## K2SeO (P63mc), +1.6% uniaxial strain along [0001]
PET-OMat-S (machine-learned potential) results
mean atomic volume: 27.3 Å³ per atom